Calculated properties

Task: estimate the r²SCAN+rVV10 result for MoPt3P5 [Pca21].
Answer: density 9.90 g/cm³, formation energy with respect to competing phases 127 meV/atom, energy of cohesion 5.28 eV per atom and DOS at EF 0.14 per eV per atom

Task: estimate the r²SCAN+U result for monoclinic Cu4Co2O5 [Pc].
Answer: density 5.01 g/cm³, formation energy with respect to competing phases 189 meV/atom and DOS at EF 0.22 per eV per atom